We ran r2SCAN on O-deficient site (V_O) with 2 F added, close to the monoclinic HfO₂(001)/a-SiO₂ interface (5.9 Å into the monoclinic HfO2 from interface 1) (remark: one site in one model; its depth differs with its charge; not checked against measurements) and found that its binding energy against dissociation into 2 free F atoms (positive = bound), with charge +1 conserved is 9.42 eV, its binding energy against dissociation into 2 free F atoms (positive = bound), with charge 0 conserved is 12.08 eV, its binding energy against dissociation into 2 free F atoms (positive = bound), with charge -1 conserved is 11.89 eV, its binding energy against dissociation into 2 free F atoms (positive = bound), with charge -2 conserved is 11.84 eV, its binding energy (positive if bound) relative to 2 free F atoms (Fermi level at the VBM of monoclinic HfO2) is 6.61 eV and its binding energy (positive if bound) relative to 2 free F atoms (Fermi level at mid-gap of monoclinic HfO2) is 10.53 eV.
We ran HISS on a V_N–2F complex near the interface of Si₃N₄ on the polar GaN faces (1.4 Å into the GaN from interface 1, the Ga face, (0001), of GaN against Si3N4) (remark: one site in one model; the defect moves or rebonds away from this site; not checked against measurements) and found that its binding energy against dissociation into 2 free F atoms (positive = bound), with charge +1 conserved is 9.00 eV, its binding energy against dissociation into 2 free F atoms (positive = bound), with charge 0 conserved is 8.68 eV, its E_bind (positive = bound) referenced to 2 F atoms in vacuum, EF = EV of GaN is 7.27 eV and its energy gained on binding 2 isolated fluorine atoms, Fermi level at mid-gap of GaN is 9.00 eV.